Q: What does SevenNet-0 (machine-learned potential) give for monoclinic Y2ScAlO6 (C2/m) (remark: doubtful: the cell and its end members may not have kept one structure)?
A: The excess enthalpy over a mechanical mixture of Imma YScO3 and Imma YAlO3 is 14.85 meV/atom.